DFT results

hexagonal RbMo3S3 (rubidium molybdenum sulfide) in P6_3/m was studied in G₀W₀@r²SCAN, where its electron IMFP at 5 eV (G0W0) equals 1.7 nm.